Simulation summary

HISS predicts that missing O atom near the interface of amorphous La2O3 with amorphous HfO2 (interface 2, depth 4.1 Å into a-HfO2, first shell of 3 Hf, Fermi energy at the a-La2O3 VBM, molecular O2 as reference) (remark: one site in one model; not checked against measurements) has a formation energy of the defect with charge q = +1 of 3.18 eV, a formation energy of the defect with charge q = 0 of 6.84 eV, a formation energy of the defect with charge q = -1 of 11.67 eV and a formation energy of the defect with charge q = -2 of 16.44 eV.